Calculations on the neutral point defect Nᵢ in YScN₂ (space group P4/mmm, tetragonal) (32-atom cell, from the pure elements) with PBEsol (remark: doubtful: the cell isn't fully relaxed) yield an E_form of 1.72 eV.
Calculations on the neutral point defect Liᵢ in MgHfTa₂O₈ (space group P2, monoclinic) (24-atom cell, from the pure elements) with PBE yield an E_form of 0.44 eV.
Calculations on the neutral point defect W(Mo) in ordered Mo₀.₅W₀.₅S₂ (space group P-6m2, hexagonal) (24-atom cell, from the pure elements) with PBE+D3(BJ) yield an E_form of 0.16 eV.
Calculations on the neutral point defect V(Ga) (next to 4 P) in Ga₂AlP₂Sb (space group Imm2, orthorhombic) (under -2.25% of biaxial strain in the (001) plane ({001} on the underlying tetragonal axes), 30-atom cell, from the pure elements) with PBEsol yield an E_form of 3.10 eV.
Calculations on the neutral point defect Vac(V) in VMoN₂ (space group P-3m1, trigonal) (36-atom cell, from the pure elements) with PBE yield an E_form of 2.70 eV.
Calculations on the neutral point defect Hᵢ in AsFe₂SbO₆ (space group R3m, rhombohedral) (30-atom cell, from the pure elements) with PBE yield an E_form of 1.31 eV.
Calculations on the neutral point defect Vac(N) in TiVCN (space group P4/mmm, tetragonal) (32-atom cell, from the pure elements) with r2SCAN yield an E_form of 2.73 eV.
Calculations on a neutral Ni interstitial in Zr2PtNiSn2 (space group R3m) (24-atom cell, from the pure elements) with PBE (remark: doubtful: it includes the strain energy of another functional's geometry) yield an E_form of 0.82 eV.
Calculations on the neutral point defect Hf(Nb) in HfNbO₄ (space group P-4m2, tetragonal) (24-atom cell, from the pure elements) with SevenNet-l3i5 (machine-learned potential) yield an E_form of -3.58 eV.
With r2SCAN, we obtain for the neutral point defect V(Cs) in CsSeO₄ (space group I4₁/amd, tetragonal) (24-atom cell, from the pure elements) an E_form of 7.07 eV.
Calculations on the neutral point defect Siᵢ in PtPdSi (space group F-43m, cubic) (24-atom cell, from the pure elements) with PW91 (remark: doubtful: it includes the strain energy of another functional's geometry) yield an E_form of 1.77 eV.
Calculations on the neutral point defect Oᵢ in GeSi₅ (space group Cm, monoclinic) (36-atom cell, Ge-rich) with LDA (remark: doubtful: it includes the strain energy of another functional's geometry) yield an E_form of -3.55 eV.
With RPBE, we obtain for the neutral point defect V(Zr) (next to 1 C and 5 N) in Zr₃CN₂ (space group I4/mmm, tetragonal) (30-atom cell, from the pure elements) (remark: doubtful: it includes the strain energy of another functional's geometry) an E_form of 3.66 eV.
With PBE, we obtain for the neutral point defect Liᵢ in ordered Zr₀.₂₅Ti₀.₇₅O₂ (space group Cm, monoclinic) (36-atom cell, from the pure elements) (remark: doubtful: it includes the strain energy of another functional's geometry) an E_form of -1.31 eV.
With SevenNet-0 (machine-learned potential), we obtain for a neutral C interstitial in Al (space group Fm-3m) (27-atom cell, from the pure elements) an E_form of 1.20 eV.
Calculations on the neutral point defect V(Se) (site 2 of 4) in NbMoS₂Se₂ (space group P3m1, trigonal) (36-atom cell, from the pure elements) with optB88-vdW (remark: doubtful: it includes the strain energy of another functional's geometry) yield an E_form of 2.80 eV.
Calculations on a neutral Ni vacancy in CoNiSi4 (space group R-3m) (24-atom cell, from the pure elements) with PET-OMat-S (machine-learned potential) yield an E_form of 2.73 eV.
With PBEsol, we obtain for the neutral point defect Liᵢ in PbCdSeTe (space group R3m, rhombohedral) (28-atom cell, from the pure elements) (remark: doubtful) an E_form of -0.66 eV.
Calculations on the neutral point defect Oᵢ in BaSr₂Ti₃O₉ (space group P4/mmm, tetragonal) (30-atom cell, from the pure elements) with SevenNet-l3i5 (machine-learned potential) (remark: doubtful: the cell's symmetry or starting geometry may have kept it from a lower structure) yield an E_form of 4.37 eV.
Calculations on the neutral point defect V(Hf) (site 1 of 2) in ordered Hf₀.₇₅Zr₀.₂₅O₂ (space group P-42m, tetragonal) (24-atom cell, from the pure elements) with PBE (remark: doubtful: it includes the strain energy of another functional's geometry) yield an E_form of 16.39 eV.
Calculations on a neutral Ti-on-Sn antisite in TiSnTe4 (space group P2/m) (24-atom cell, from the pure elements) with PBE+D3(BJ) yield an E_form of -1.40 eV.
With rSCAN, we obtain for a neutral Sb vacancy in GaAlAsSb (space group R3m) (28-atom cell, from the pure elements) (remark: doubtful: it includes the strain energy of another functional's geometry) an E_form of 2.91 eV.
Calculations on a neutral Ge vacancy (site 8 of 8) in Ge2Si (space group P3m1) (36-atom cell, Si-rich) with MACE-MPA-0 (machine-learned potential) yield an E_form of 1.94 eV.
Calculations on a neutral N interstitial in ZnSiN2 (space group R3m) (28-atom cell, from the pure elements) with LDA (remark: doubtful: it includes the strain energy of another functional's geometry) yield an E_form of 1.70 eV.